DFT results

| formula | space group | case | functional | remark | result |
|---|---|---|---|---|---|
| C2H4 adsorbed on Si(100)-(2×1), with one NH2 and one H on each dimer, and every NH2 on the same side of the row | - | coverage 0.85 per nm², reacted: 2 of its C on 1 Si, inserted into a surface bond, and in the surface 1 Si-Si bond opened | rev-vdW-DF2//r2SCAN+rVV10 | not checked against measurements; other products may be lower | reactive adsorption energy from the gas (negative if exothermic) -1.17 eV |
| β-phase Si3N4(0001) covered by 6.0 OH and 6.0 NH per nm² | - | reaction O-H* + HfCp(OMe)3 → O-Hf(C5H5)(OMe)2* + MeOH (HfCp(OMe)3 = (cyclopentadienyl)trimethoxohafnium), 1.50 nm² periodic slab, gas held at 10 Pa | transition-state theory on r2SCAN+rVV10 | this method missed its lab check on sticking probabilities; the slab has a lower form | Arrhenius activation energy of the reaction from the adsorbed state (250 °C) 0.25 eV; log10 of the prefactor of the reaction from the adsorbed state in s⁻¹ (250 °C) 13.1; log10 of the rate constant of the reaction from the adsorbed state in s⁻¹ (250 °C) 10.7; log10 of the reverse rate constant in s⁻¹ (250 °C) 7.2; log10 of the reaction probability per collision (250 °C) -0.2 |
| gas-phase dipolar dissociation e⁻ + MoCl2(CO)2 → MoCl2(CO)⁻ + CO⁺ + e⁻ | - | - | ωB97M-V//ωB97X-D3(BJ) | not checked against measurements | thermochemical threshold energy at 0 K 13.38 eV |
| Rh | Fm-3m, no. 225 | Rh-site Ge at the energy barrier top for 1/6[11-2] shear on (111) | DFT-r2SCAN | - | Bader charge of Ge (on the site nearest the fault plane) 0.45 e; distance from Ge to its nearest atom (on the site nearest the fault plane) 2.609 Å; Bader charge of Ge (far from the fault) 0.46 e; distance from Ge to its nearest atom (far from the fault) 2.679 Å; relaxation volume (far from the fault) 0.3 Å³ |
| baddeleyite-type HfO2 | - | Ti_Hf center, charge +1, spin 1/2, about C1 symmetry, nucleus: Hf with 7 O at 2.03 to 2.23 Å, 2.23 Å from the atom with the most spin | r2SCAN on HSE06 geometries | - | net spin on the atom (in its Voronoi cell) -0.012 electrons |
| zincblende BP | - | O_i center | DD-RSH-CAM | - | distance from the O atom to its nearest neighbour, B (charge 0) 1.38 Å |
| WO(OH)(ads) → WO(ads) + OH(ads) on Si-terminated t-WSi2(112) | - | - | harmonic transition-state theory on rev-vdW-DF2 | this method missed its lab check on barriers | log10 of the forward rate constant in s⁻¹ (200 °C) 7.8; log10 of the forward rate constant in s⁻¹ (300 °C) 8.6; log10 of the forward rate constant in s⁻¹ (400 °C) 9.2; log10 of the backward rate constant in s⁻¹ (300 °C, per site at unit coverages) 6.4 |
| gas-phase reaction Mo((CH3)3CN)2(N(CH3)2)2 → Mo(CH3C(CH3)N)((CH3)3CN)(N(CH3)2)2 + CH3 | - | - | RPBE//PBE0-D3(BJ) | not checked against measurements | reaction enthalpy at 298 K 215.1 kJ/mol |
| rutile TiO2 with 1 Hf for Ti in 8 formula units | - | (110) film at +2% biaxial strain, space group C2/m | r2SCAN+rVV10 | not checked against measurements; for one orientation of the dopants; its symmetry isn't settled | calculated band gap 2.4 eV |
| amorphous indium zinc oxide with an atomic In:Zn ratio of 1:2 | - | O atom (bonded to 2 In and 2 Zn; 3.88 Å from the defect) at interstitial H (charge -1; as a hydroxyl; nearest metals Zn at 2.4 Å, Zn at 2.5 Å, In at 2.6 Å, In at 2.6 Å and In at 2.8 Å) | DFT-r2SCAN | such values missed their lab check; a learned potential made the glass; it may ionize in a larger cell; metals trap two of the electrons, and in HSE06 such forms are almost never as stable as charge +1; includes a lasting rearrangement of the glass | quadrupole coupling C_Q of ¹⁷O -1.19 MHz; field-gradient asymmetry η 0.69 |
| low-density a-InGaZnO4 model with ρ = 5.24 g·cm⁻³ | - | O atom (bonded to 1 In, 2 Ga and 1 Zn; 2.82 Å from the defect) at interstitial H (charge +1; as a hydroxyl; nearest metals Ga at 2.5 Å, Ga at 2.6 Å, Zn at 2.6 Å, In at 2.7 Å and Ga at 2.9 Å) | DFT-r2SCAN | such values missed their lab check; a learned potential made the glass | quadrupole coupling C_Q of ¹⁷O -2.59 MHz; field-gradient asymmetry η 0.41 |
| C + Cu system (two neutral atoms in free space) | - | zero of energy at infinitely separated atoms, lowest electronic state obtained | scalar-relativistic LDA | not checked against measurements | interaction energy (0.125 Å apart) 8455.3 eV; interaction energy (0.15 Å apart) 6122.2 eV; interaction energy (0.2 Å apart) 3470.6 eV; interaction energy (0.25 Å apart) 2134.1 eV; interaction energy (0.3 Å apart) 1405.9 eV; interaction energy (0.35 Å apart) 977.1 eV |
| HfF4⁺ + H2O + 2e⁻ channel in electron ionization of gas-phase HfF4(OH2) | - | - | ωB97M-V//ωB97X-D3(BJ) | not checked against measurements | thermochemical threshold energy at 0 K 14.79 eV |
| Hf0.5Zr0.5O2 (polar orthorhombic Pca2₁) doped with Lu on 18.8% of the cation sublattice and charge-balanced by vacancies on 4.69% of O sites | - | cell and ions relaxed to zero stress, single Hf13Zr13Lu6O61 SQS cell, single-domain state, 1 along the long axis, 3 along P measured from the fluorite phase | DFT (LDA) | not checked against measurements; the polar phase is strongly distorted | piezoelectric constant e33 -0.46 C/m²; piezoelectric constant e31 0.94 C/m²; piezoelectric constant e32 -0.55 C/m²; piezoelectric constant e15 0.31 C/m²; piezoelectric constant e24 0.95 C/m² |
| one Ni atom on a free-standing trigonal-prismatic (1H) NbS2 monolayer lacking one S atom in the upper face and the S atom directly beneath it | - | - | rev-vdW-DF2 | not checked against measurements | barrier to pass through the sheet from where it lands 0.97 eV |
| aqueous conversion of C3H3O4⁻ (singlet, closed by a hydrogen bond from an acidic OH to another of its oxygens, protonated at carboxyl O) to C3H3O4⁻ (singlet, protonated at carboxyl O) | - | ligand, in any protonation state: malonate | LC-ωPBE-D3(BJ)/SMD//B3LYP-D4 with no outer waters | not checked against measurements | standard Gibbs energy change at 25 °C 27.3 kJ/mol |